Computed values

Q: What does r2SCAN meta-GGA give for AsC2Se3Y6 (space group C2/m, No. 12)?
A: The g(EF) is 0.18 per eV per atom.

Task: estimate the r2SCAN meta-GGA result for AuZn3Zr (space group P21/m, No. 11).
Answer: g(EF) 0.32 per eV per atom

Task: estimate the r2SCAN+rVV10 result for BiIn2Sn2 (space group I4/mmm, No. 139).
Answer: g(EF) 0.46 per eV per atom

Task: estimate the r2SCAN meta-GGA result for La2MgInN (space group P4/mmm).
Answer: g(EF) 0.25 per eV per atom

Q: What does r2SCAN meta-GGA give for Ba2CuGa3 (space group Pmm2, No. 25)?
A: The g(EF) is 0.50 per eV per atom.

Q: What does r2SCAN meta-GGA give for CaFeNiAs2 (space group I-4m2)?
A: The g(EF) is 0.39 per eV per atom.

Task: estimate the r2SCAN meta-GGA result for AlNiZr (space group P-62m, No. 189).
Answer: g(EF) 0.34 per eV per atom

Q: What does r2SCAN meta-GGA give for AlGaPt4 (space group Cmcm, No. 63)?
A: The g(EF) is 0.37 per eV per atom.

Q: What does r2SCAN+rVV10 give for AgCu2Se2 (space group P-3m1)?
A: The g(EF) is 0.49 per eV per atom.

Q: What does r2SCAN meta-GGA give for GaNb5Sb2 (space group I4/mcm, No. 140)?
A: The g(EF) is 0.45 per eV per atom.

Q: What does r2SCAN meta-GGA give for CoNi4Ir (space group P-1)?
A: The g(EF) is 0.82 per eV per atom.

Task: estimate the r2SCAN meta-GGA result for S4Tm2Yb (space group Pnma, No. 62).
Answer: g(EF) 0.34 per eV per atom